First-principles data

Formula & Space group & Functional & Result \\
\hline
UAs2S6 & P42/m & r²SCAN+rVV10 & field gradient Vzz (U) 21.9 ×10²¹ V/m²; field gradient's asymmetry (U) 0.00; field gradient Vzz (As) -13.5 ×10²¹ V/m²; field gradient's asymmetry (As) 0.00; quadrupole coupling size (As) 102 MHz; highest NQR line (As) 50.8 MHz \\
Y6AsP2Se3 & C2/m & DFT-r2SCAN & formation energy -2.0 eV/atom \\
MgVO(AsO4) & P212121 & r²SCAN shifted to the HSE06 gap & onset of direct absorption at 1 per μm 3.14 eV; calculated onset above band gap 0.03 eV; onset of direct absorption at 10 per μm 5.87 eV; direct absorption at 589 nm 0.00 per μm; efficiency of an ideal solar cell 0.5 μm thick by direct absorption 1.8 % \\
C36H34N2 & P-1 & r²SCAN+rVV10 & nearest neighbours (C–H) 1.08 Å; nearest neighbours (C–N) 1.38 Å; nearest neighbours (C–C) 1.39 Å \\
Ni2ZrTe3 & P21/m & r²SCAN+rVV10 & formation energy -0.6 eV/atom \\
RbPaAs2O6 & R-3 & r²SCAN shifted to the HSE06 gap & refractive index at long wavelengths 1.87; electronic permittivity 3.48; refractive index at 589 nm 1.91; birefringence at long wavelengths 0.123; birefringence at 589 nm 0.136; Abbe number 29 \\
Er(SeO3)F & P21/c & DFT-r2SCAN & shear modulus 49.7 GPa; Young's modulus 122 GPa; Poisson ratio 0.23; density 6.62 g/cm³; hydrostatic bulk modulus 71.0 GPa; universal anisotropy index 0.64 \\
CaZnSi3O8 & P-1 & DFT-r2SCAN & r2SCAN gap without the coupling 4.83 eV \\